DFT results

| crystal | case | expt. | functional | electron work function [eV] |
|---|---|---|---|---|
| (11-20) WC-type MoN surface | 8.6 Å thick layer | MoN (phase not stated): work function = 5.33 eV (capacitor top electrode material) | r2SCAN | 4.36 |